We ran HSE06 on a (100)-oriented surface of Ta<sub>2</sub>Si in I4/mcm, No. 140 (6.1 Å film) and found that its density of states within about 0.2 eV of the Fermi energy is 1.067 states/eV per atom.
We ran OFR2 on Zr<sub>2</sub>AlN in R-3m, No. 166 and found that its density of states within about 0.2 eV of the Fermi energy is 0.377 states/eV per atom and its mean magnitude of the group velocity on the Fermi surface is 4.596 10⁵ m/s.
We ran r²SCAN on a film with its surfaces parallel to the (10-10) planes of K<sub>2</sub>AlF<sub>6</sub> (about 10 Å thick (on the ordered crystal's own axes)) and found that its density of states within about 0.2 eV of the Fermi energy is 1.490 states/eV per atom.
We ran GAM on YbHg2 in P6/mmm and found that its density of states within about 0.2 eV of the Fermi energy is 0.567 states/eV per atom and its mean magnitude of the group velocity on the Fermi surface is 5.644 10⁵ m/s.
We ran PBEsol on InAl<sub>8</sub> in I4/mmm, No. 139 and found that its density of states within about 0.2 eV of the Fermi energy is 0.430 states/eV per atom.
When a (10-10)-oriented surface of MgScPt in P-62m, No. 189 (18.4 Å film) is calculated with r²SCAN, the density of states within about 0.2 eV of the Fermi energy is 0.703 states/eV per atom.
When a (001)-oriented surface of Ta<sub>4</sub>SiSe<sub>8</sub> in F-43m, No. 216 (15.5 Å film) is calculated with PBEsol, the density of states within about 0.2 eV of the Fermi energy is 0.419 states/eV per atom.
We ran PBEsol on the (110) surface of CrIr in P4/mmm (13.1 Å film) (remark: doubtful: the cells may be in different spin or electronic states, so their differences needn't come from the stated change) and found that its density of states within about 0.2 eV of the Fermi energy is 1.259 states/eV per atom.
When a (100) film of Zr3Ta2C5 (about 14 Å thick ({211} on the underlying cubic axes)) is calculated with HSE06, the density of states within about 0.2 eV of the Fermi energy is 0.290 states/eV per atom.
We ran r²SCAN on a (11-20)-oriented surface of Y<sub>3</sub>N<sub>2</sub> in R-3m, No. 166 (3.5 Å film) and found that its density of states within about 0.2 eV of the Fermi energy is 0.868 states/eV per atom.
We ran PBEsol on Pd<sub>7</sub>In in I4/mmm, No. 139 and found that its density of states within about 0.2 eV of the Fermi energy is 1.276 states/eV per atom, its shear modulus (VRH average) is 52.67 GPa, its isotropic Young's modulus in the Voigt–Reuss–Hill (VRH) scheme is 144.6 GPa, its elastic tensor component C<sub>11</sub> is 222.6 GPa, its elastic tensor component C<sub>12</sub> is 174.3 GPa and its elastic tensor component C<sub>13</sub> is 169.3 GPa.
We ran r²SCAN on a (101)-oriented surface of V<sub>2</sub>Ir<sub>3</sub>Zn in P4/mmm, No. 123 (10.7 Å film) and found that its density of states within about 0.2 eV of the Fermi energy is 0.745 states/eV per atom.
We ran r²SCAN on MnAl<sub>6</sub>Si<sub>2</sub> in P-62m, No. 189 and found that its density of states within about 0.2 eV of the Fermi energy is 0.281 states/eV per atom, its shear modulus (VRH average) is 61.61 GPa, its isotropic Young's modulus in the Voigt–Reuss–Hill (VRH) scheme is 154.3 GPa, its elastic tensor component C<sub>11</sub> is 205.7 GPa, its elastic tensor component C<sub>12</sub> is 67.91 GPa and its elastic tensor component C<sub>13</sub> is 70.38 GPa.
When the (010) surface of La2AlSi in Amm2 (4.5 Å film) is calculated with HISS+SOC (remark: doubtful), the density of states within about 0.2 eV of the Fermi energy is 0.962 states/eV per atom.
We ran MS1 on a (110)-oriented surface of InSb-IV in Cmcm, No. 63 (8.7 Å film) (remark: doubtful: the cells may differ in a second way, such as a distortion that only some of them made, so their differences needn't come from the stated change) and found that its density of states within about 0.2 eV of the Fermi energy is 0.377 states/eV per atom.
When IrB<sub>2</sub> in Pmmn, No. 59 is calculated with HSE03, the density of states within about 0.2 eV of the Fermi energy is 0.236 states/eV per atom.
We ran r²SCAN on a (110)-oriented surface of Y<sub>3</sub>ScIr<sub>4</sub> in P4/mmm, No. 123 (6.9 Å film) (remark: doubtful) and found that its density of states within about 0.2 eV of the Fermi energy is 0.587 states/eV per atom.
When a (010)-oriented surface of Mn<sub>2</sub>TiSe<sub>4</sub> in Cm, No. 8 (7.0 Å film) is calculated with PBEsol, the density of states within about 0.2 eV of the Fermi energy is 0.600 states/eV per atom, the spin polarization around the Fermi energy is -28.84 % and the maximum spin magnetic moment on a single atom is 3.825 μ_B.
When a (100)-oriented surface of BaAu<sub>2</sub>BiSb in P4/nmm, No. 129 (9.9 Å film) is calculated with PBEsol, the density of states within about 0.2 eV of the Fermi energy is 0.424 states/eV per atom.
When a (101) film of TaAu (about 12 Å thick ({111} on the underlying cubic axes)) is calculated with GAM, the density of states within about 0.2 eV of the Fermi energy is 0.797 states/eV per atom.
We ran WC on a (100)-oriented surface of Au<sub>3</sub>Ag<sub>2</sub>In in Pmmn, No. 59 (9.6 Å film) and found that its density of states within about 0.2 eV of the Fermi energy is 0.319 states/eV per atom.
We ran r²SCAN on a (001)-oriented surface of CoAgCu in C2/m, No. 12 (13.5 Å film) and found that its density of states within about 0.2 eV of the Fermi energy is 0.502 states/eV per atom, its spin polarization around the Fermi energy is -50.27 % and its maximum spin magnetic moment on a single atom is 1.955 μ_B.
We ran optB88-vdW on an ultrathin sheet of TiSe<sub>2</sub> in R-3m, No. 166 (2 layers) and found that its density of states within about 0.2 eV of the Fermi energy is 0.296 states/eV per atom.
When Ti<sub>2</sub>CrAg in P4/mmm, No. 123 is calculated with r²SCAN, the density of states within about 0.2 eV of the Fermi energy is 0.869 states/eV per atom and the mean magnitude of the group velocity on the Fermi surface is 3.083 10⁵ m/s.